First-principles data

When a Zn atom (bonded to 4 O at 1.96 to 2.06 Å) in low-density a-InGaZnO$_4$ model with ρ = 5.53 g·cm⁻³ (defect-free, melt-quenched sample 2) is calculated with r²SCAN (remark: such values missed their lab check; a learned potential made the glass; the sign means little, as η is near 1), the ⁶⁷Zn C_Q is -10.7 MHz and the quadrupole asymmetry parameter η is 0.97.
We ran r²SCAN on a Zn atom (bonded to 4 O; 3.08 Å from the defect) at an O vacancy holding one H (charge -1; as H on metal; the missing O was bonded to 2 Ga and 1 Zn; nearest metals Ga at 1.4 Å, Zn at 1.5 Å, Ga at 2.1 Å, Zn at 3.1 Å and Ga at 3.3 Å) in amorphous Ga-Zn oxide (Ga:Zn = 2:1) (remark: such values missed their lab check; a learned potential made the glass; metals trap two of the electrons, and in HSE06 such forms are almost never as stable as charge +1) and found that its ⁶⁷Zn C_Q is -30.1 MHz and its quadrupole asymmetry parameter η is 0.61.
We ran LAK on r²SCAN geometries on a Zn atom (bonded to 4 O; 3.67 Å from the defect) at an O vacancy holding one H (charge -1; as H on metal; the missing O was bonded to 1 Ga and 2 Zn; nearest metals Ga at 1.8 Å, Zn at 2.0 Å, Zn at 2.6 Å, Zn at 3.2 Å and Zn at 3.7 Å) in a-InGaZnO (In:Ga:Zn = 1:1:2) (remark: such values missed their lab check; a learned potential made the glass; it may ionize in a larger cell; metals trap two of the electrons, and in HSE06 such forms are almost never as stable as charge +1; includes a lasting rearrangement of the glass) and found that its ⁶⁷Zn C_Q is 27.4 MHz.
We ran LAK on r²SCAN geometries on a Zn atom (bonded to 5 O; 3.32 Å from the defect) at interstitial H (charge +1; as a hydroxyl; nearest metals Zn at 2.3 Å, Ga at 2.4 Å, Ga at 2.7 Å, Zn at 2.8 Å and Zn at 3.2 Å) in a-InGaZnO (In:Ga:Zn = 1:1:4) (remark: such values missed their lab check; a learned potential made the glass; includes a lasting rearrangement of the glass) and found that its ⁶⁷Zn C_Q is -13.6 MHz.
We ran LAK on r²SCAN geometries on a Zn atom (bonded to 4 O; 3.58 Å from the defect) at interstitial H (charge +1; as a hydroxyl; nearest metals Ga at 2.3 Å, Zn at 2.6 Å, Ga at 2.7 Å, Zn at 2.9 Å and Zn at 3.1 Å) in amorphous Ga-Zn mixed oxide with a molar Ga-to-Zn ratio of 1:5 (remark: such values missed their lab check; a learned potential made the glass) and found that its ⁶⁷Zn C_Q is -16.1 MHz.
We ran LAK on r²SCAN geometries on a Zn atom (bonded to 4 O at 1.90 to 2.27 Å) in amorphous In-Zn oxide (In:Zn = 1:1) (defect-free, quenched sample 1) (remark: such values missed their lab check; a learned potential made the glass) and found that its ⁶⁷Zn C_Q is 33.9 MHz.
When a Zn atom (bonded to 5 O; to 4 O without the defect; 2.45 Å from the defect) at interstitial H (charge +1; as a hydroxyl; nearest metals Zn at 2.5 Å, Ga at 2.5 Å, In at 2.6 Å, Ga at 2.7 Å and In at 2.8 Å) in a-InGaZnO (In:Ga:Zn = 2:1:1) is calculated with LAK on r²SCAN geometries (remark: such values missed their lab check; a learned potential made the glass), the ⁶⁷Zn C_Q is -33.2 MHz.
We ran HSE06 on r²SCAN geometries on a Zn atom (bonded to 4 O at 1.90 to 2.11 Å) in amorphous In-Zn mixed oxide with a molar In-to-Zn ratio of 1:5 (defect-free, melt-quenched sample 1) (remark: such values missed their lab check; a learned potential made the glass) and found that its ⁶⁷Zn C_Q is -26.3 MHz.